Computed values

According to r2SCAN, a (100)-oriented surface of orthorhombic Ag1 O2 Rb1 in Cmcm, orthorhombic (film 9.3 angstroms in thickness) has a calculated smallest direct gap of 1.304 eV.
According to SG4, a (010)-oriented surface of monoclinic Al1 N6 Sc2 Y3 in C2/m, monoclinic (film 14.7 angstroms in thickness) has a calculated smallest direct gap of 0.486 eV.
At the GAM level, a (10-10)-oriented surface of trigonal Ba1 Co1 O2 in P3$_{1}$21, trigonal (film 6.6 angstroms in thickness) shows an electron affinity of 2.57 eV.
According to HSE06, a neutral platinum-site vacancy (VPt) in trigonal Ca6 Pt1 Rh1 in P-31c, trigonal (32-atom supercell, referenced to the pure elements) (remark: doubtful: it includes the strain energy of another functional's geometry) has a formation energy of 2.16 eV.
At the HSE06 level, a substitutional platinum impurity at the mercury site (PtHg) in wurtzite-stannite Cu$_{2}$HgSiS$_{4}$ (1 of 4 replaced) shows a calculated widest gap near the Fermi level of 0.681 eV and a calculated gap between filled and empty levels of 0.652 eV.
According to r2SCAN+rVV10, a 2D slab of Cl1 O1 Tl1 has an ionization energy of 7.83 eV.
According to PET-OMat-S (machine-learned potential), a (110)-oriented surface of tetragonal Co4 Ni4 Pt1 in I4/mmm, tetragonal (film 10.6 angstroms in thickness) has a surface energy of 2.67 J/m².
At the rev-vdW-DF2 level, a (001)-oriented surface of orthorhombic Al6 Cu1 Rh5 in Immm, orthorhombic (film 19.1 angstroms in thickness) shows a density of states within about 0.2 eV of the Fermi level of 0.338 states/eV per atom.
According to MACE-MPA-0 (machine-learned potential), Nb substituting for Fe in FePt3 in P4/mmm (1 in 8) has a substitution energy of -1.95 eV.
According to LDA, the (010) surface of MgCdZnTe3 in Imm2 (6.7 Å film) has a calculated smallest direct gap of 1.828 eV.
At the TM level, a substitutional bismuth impurity at the tellurium site (BiTe) in trigonal S3 Sn2 Te1 in P3m1, trigonal (1 of 4 replaced) (remark: doubtful: it includes the strain energy of another functional's geometry) shows a substitution energy of 0.25 eV.
At the r2SCAN+rVV10 level, cubic Co2 Mg1 Nb1 in Fm-3m, cubic shows a formation energy of -0.02 eV per atom.